Within DFT (r2SCAN), As₂Te₂Se [R-3m] is found to have a mass per unit volume of 5.77 g/cm^3, an energy above the convex hull of competing phases of 19 meV per atom and a cohesive energy of 2.59 eV per atom.
Mg2ZnS3 [Cc] was studied in AMSET (on r²SCAN's bands), where its electron mobility μ_n in the solar cell equals 171.0 cm2/V·s and its μ_h in the photovoltaic cell equals 12.4 cm2/V·s.
Within DFT (r2SCAN), Hf₂Mn intermetallic [Fd-3m] is found to have an atomic volume of 19.1 A^3/atom.
Within DFT (r2SCAN), tetragonal Sr₂MgWO₆ is found to have a ΔH_f of -3.02 eV per atom.
Within DFT (r2SCAN), strontium cerium niobium nitride (Sr₂CeNb₂N₆) [I4/mmm] is found to have an elastic shear modulus of 74 GPa and an elastic modulus of 191 GPa.
copper cadmium aluminum telluride (CuCd₂AlTe₄) [I-42m] was studied in r²SCAN+rVV10, where its net spin moment equals 0.00 μ_B/atom.
Within GW (G0W0@r²SCAN), SrCaSi [Pnma] (start: r²SCAN) is found to have a theoretical bandgap of 1.01 eV.
Within r²SCAN+U, AlVO3 [R-3] is found to have a bulk modulus K of 240 GPa.
CdGa₄As₄S [R3m] was studied in DFT (r2SCAN), where its atomic volume equals 23.2 A^3/atom.
The (101) surface of CoAlSi [Pnma] (no spin) was studied in DFT (r2SCAN), where its specific surface energy equals 1.51 J/m².
NdCrTeO₆ [P-31c] was studied in r²SCAN+U, where its ΔH_f equals -2.37 eV per atom.
ZnBeSi₂N₄ [I-4] was studied in AFQMC on cohesion (with the RPA's size correction), where its atomisation energy per atom calculated with AFQMC equals 5.37 eV per atom and its correlation share of E_coh equals 37 %.
Sc3CoC4 [Immm] was studied in DFT (r2SCAN), where its net spin moment equals 0.00 μ_B/atom.
Within r²SCAN+rVV10, potassium cadmium arsenide (KCdAs) [P4/nmm] is found to have a ΔH_f of -0.56 eV per atom.
Within DFT-PBEsol, LaNiCd intermetallic [Cmcm] is found to have an atomic volume of 21.6 A^3/atom.
CuCdGaS3 [Cm] was studied in hybrid DFT (HSE06), where its theoretical minimum direct band gap equals 1.42 eV and its theoretical E_g^SOC equals 1.41 eV.
LaMgAg [P-62m] was studied in revTPSS, where its net spin moment equals 0.00 μ_B/atom.
ZrPt₂Cu intermetallic [P4/mmm] was studied in DFT (r2SCAN), where its bulk modulus K equals 203 GPa.
Within the RPA on formation and cohesion (on r²SCAN's orbitals), Y₄Ni₃Al intermetallic [Pmm2] is found to have a RPA formation energy of -0.42 eV per atom and a RPA cohesive energy of 4.55 eV per atom.
Within DFT (r2SCAN), the (010) facet of ZrInSn intermetallic [Cmcm] is found to have a specific surface energy of 0.97 J/m².
Within hybrid DFT (HSE06), BaSrSiS₄ [P2₁/m] is found to have a theoretical bandgap of 3.96 eV.
TlScS2 [P63/mmc] was studied in DFT (r2SCAN), where its mass per unit volume equals 5.61 g/cm^3, its energy above the convex hull of competing phases equals -20 meV per atom and its cohesive energy equals 4.60 eV per atom.
Na6CeO5 [Cmcm] was studied in DFT (r2SCAN), where its atomic volume equals 14.2 A^3/atom.
The (110) facet of ordered W₀.₇₅Mo₀.₂₅ [Fm-3m] was studied in DFT (r2SCAN), where its work function φ equals 4.79 eV.